Calculated properties

Within GGA-PBEsol, Sn substituting for Al in Au5Al2 (space group P-1) (1 in 8) is found to have an a-axis lattice constant of 6.186 angstrom, a lattice parameter b of 6.368 angstrom, a c-axis lattice parameter of 7.601 angstrom, an average distance from the impurity site to the 9 nearest atoms of 2.903 angstrom and a volumetric strain based on volume per atom of 2.658 %.
Within r²SCAN, the (11-20) YTlGeBr6 surface (space group P312) (thickness t = 3.6 Å) (remark: doubtful: the cell's symmetry or starting geometry may have kept it from a lower structure) is found to have a surface energy σ of 0.2 J/m².
Within r²SCAN+rVV10, Fe4Pt2Pd3 (space group C2/m) (remark: doubtful: it includes the strain energy of another functional's geometry) is found to have a formation enthalpy of -0.2 eV atom⁻¹.
CuPd7Ag10 (space group P1) (far configuration) was studied in r²SCAN (remark: doubtful: the reference from which the result counts may be unsound), where its pair association energy (negative favors association) equals 0.084 eV.